Simulation summary

According to transition-state theory on rev-vdW-DF2//r2SCAN+rVV10 (no better than guessing on published processes), the initial uptake of bis(cyclopentadienyl)dimethylhafnium after the inhibitor aniline (100 Pa; a full layer wherever it stays) on bare W(110) vs. amorphous Si3N4 (4.3 nm⁻² NH2, 4.3 nm⁻² NH) (precursor at 10 Pa) (remark: this method missed its lab check on sticking probabilities; first steps on ideal surfaces, not a film's selectivity; one patch of a glass that a learned potential made; the slab has a lower form; this approach missed its lab check on selectivity; uptake on W(110) is rough) has a log10 of the ratio of the uptake rate on W(110) to that on Si3N4 at 150 °C of 2.6, a log10 of the ratio of the uptake rate on W(110) to that on Si3N4 at 250 °C of 1.9 and a log10 of the ratio of the uptake rate on W(110) to that on Si3N4 at 350 °C of 1.5.